Simulation summary

With PET-OMAD-S (machine-learned potential), we obtain for K1 Rh1 Se2 [R3m, #160] a B0 of 56 GPa.